Simulation summary

We ran harmonic transition-state theory on r²SCAN+rVV10//rev-vdW-DF2 on the reaction Ru(CH2CHCHCH2)(PhEt)* → Ru(CH2CHCHCH2)* + PhEt* on Ru(0001) (PhEt: ethylbenzene) (remark: the same calculation in rev-vdW-DF2 missed its lab check on barriers) and found that its base-10 logarithm of the forward reaction rate constant in s⁻¹ at 200 °C is 12.0, its base-10 logarithm of the forward reaction rate constant in s⁻¹ at 300 °C is 12.2, its base-10 logarithm of the forward reaction rate constant in s⁻¹ at 400 °C is 12.3, its 300 °C reverse rate constant per site at unit coverages, log10(k/s⁻¹) is 1.3 and its log10 of the reactive sticking coefficient at 300 °C is 0.0. When the surface reaction NH_ads + O_ads → OH_ads + N_ads on Mo(110) is calculated with harmonic transition-state theory on optB88-vdW//rev-vdW-DF2 (remark: the same calculation in rev-vdW-DF2 missed its lab check on barriers), the log₁₀(k_1/s⁻¹), forward step, per site with θ = 1 for each adsorbed reactant, T = 200 °C is -3.5, the log₁₀(k_1/s⁻¹), forward step, per site with θ = 1 for each adsorbed reactant, T = 300 °C is -0.6, the log₁₀(k_1/s⁻¹), forward step, per site with θ = 1 for each adsorbed reactant, T = 400 °C is 1.4 and the 300 °C reverse rate constant per site at unit coverages, log10(k/s⁻¹) is 7.3.